Computed values

Calculations on LaAu (Cmcm) (+1% (001) biaxial strain) with vdW-DF2 (remark: doubtful: the pseudopotential, basis or grid may have caused an error; without LO-TO splitting) yield a highest optical phonon frequency at Γ of 117 cm-1.

With MACE-MPA-0 (machine-learned potential), we obtain for Sr2HfTiO6 (Amm2) a frequency of the lowest Γ-point optical mode (negative values denote imaginary frequencies) of 69.55 cm-1.

Calculations on HgZn3S3Se (P3m1) with DFT-r2SCAN yield a bulk modulus K of 68 GPa.

With DFT-PBEsol, we obtain for CoAg (R-3m) a density of electronic states g(E) within roughly 0.2 eV on either side of the Fermi level of 1.119 states/eV per atom, an avg. Fermi velocity vF of 3.210 10⁵ m/s, a spin polarisation of the electronic states near the Fermi level of -74.34 % and a maximum spin magnetic moment on a single atom of 1.736 μB.

With DFT-PBE, we obtain for Ag6AlBi (Pmm2) (uniaxial [010] strain of +1.5%, laterally clamped) a mean nearest-neighbor separation of 2.890 Å, a min. Al–1NN distance of 2.874 Å and a distance from Al to its farthest first-shell neighbor of 3.318 Å.

With PW91, we obtain for antifluorite Na2Te (uniaxial [111] strain of +2.4%, laterally clamped) a strain-induced change in total energy of 1.608 meV/atom and a σ (uniaxial, tension positive) of 0.788 GPa.

Calculations on ZrTiMn (Imma) with DFT-PBE yield a formation enthalpy of -0.15 eV per atom.

With vdW-DF-cx, we obtain for W2Ta2S3Se5 (P3m1) (on the lattice of W2Ti2S3Se5) a calculated electronic band gap of 0.00 eV.